CaY$_2$O$_3$Te in P4$_2$/mnm, No. 136 / r2SCAN / separation ΔE between the top valence band and the next lower band at the hole band edge: 0.00 eV / minimum energy separation to the next conduction band for states near the CBM: 0.00 eV / minimum VB1–VB2 splitting over states near the VBM: 0.00 eV / splitting between the spin-up and spin-down conduction band minima: 0.00 eV / depth of the highest opposite-spin valence state below the valence band maximum: 0.00 eV
TiNbS$_6$ in Pm, No. 6 / rev-vdW-DF2 / volume: 18.2 Å³/atom
Mn3MoO6 in R3 / r2SCAN+U / ρ: 5.21 g/cm³ / ΔE vs. competing phases: 42 meV/atom
LiLu$_2$CuSe$_4$ in P2$_1$/m, No. 11 / HSE06 / computed smallest valence-to-conduction band separation at the same k-point: 2.44 eV